Crystal; Space group; Theory; Result
(H3O)2ZrF6; C2/c, monoclinic; r2SCAN+rVV10; bulk modulus of elasticity 33.3 GPa
CaMg15In4; P4/mmm, tetragonal; r²SCAN; "width of the hyperbolic region 0.00 eV; average interband ε₂ between 800 and 2500 nm 67"
RbPSe2S; Immm, orthorhombic; r2SCAN+rVV10; "ΔE_hull 13 meV/atom; cohesive energy of the solid 3.26 eV/atom; calculated density 3.50 g/cm^3"
Pd2CuAs; Fm-3m, cubic; r²SCAN; computed band gap E_g 0.00 eV
TlAcI4; C2/m, monoclinic; HSE06; computed band gap E_g 3.07 eV
BiCm3O3; C2/m, monoclinic; r²SCAN; "ΔE_hull 0.0 meV/atom; cohesive energy of the solid 5.97 eV/atom; calculated density 11.57 g/cm^3; net magnetisation 0.00 μB per formula unit; ΔE_f with SOC -2.772 eV/atom"
Tl2MnCrBr6; I4/m, tetragonal; r2SCAN+U+rVV10; formation energy per atom -1.03 eV/atom
NbMoPt14; P4/mmm; r²SCAN; "d_NN(Mo–Pt) 2.74 angstrom; d_NN(Nb–Pt) 2.75 angstrom; closest Pt–Pt contact distance 2.75 angstrom"